Within r²SCAN molecular dynamics, one impact of a neutral 25 eV Ar atom on hydroxylated monoclinic HfO2(-111), with 2.3 terminal OH, 2.3 bridging OH and 2.3 H2O per nm² (incident along the normal, aimed at a point 0.1 Å from the highest Hf atom, on a line that passes 1.78 Å from O 1.0 Å below the top and 0.10 Å from Hf 2.1 Å below the top, slab at 0 K, depths below the host's highest atom, negative above it) (remark: one trajectory, not a mean) is found to have a projectile–nearest-atom separation at 1.2 fs of 3.51 angstrom, a projectile–nearest-atom separation at 7.1 fs of 3.01 angstrom, a projectile–nearest-atom separation at 13 fs of 2.58 angstrom, a projectile–nearest-atom separation at 18.9 fs of 2.26 angstrom, a projectile–nearest-atom separation at 26.2 fs of 1.75 angstrom and a projectile–nearest-atom separation at 30.3 fs of 1.58 angstrom.